hafnium niobium ruthenium nitride HfNbRuN3 [P312] by r2SCAN+rVV10 -> atomic volume 11 Å3/atom
lead cadmium tin telluride PbCdSn2Te4 [P2/m] by hybrid DFT (HSE06) -> atomic volume 32 Å3/atom
B8 BaO, initial space group P63/mmc by DFT (LDA) -> atomic volume 19 Å3/atom
intermetallic YRhIn2 [Cmcm] by CHGNet 0.3.0 (machine-learned potential) -> atomic volume 22 Å3/atom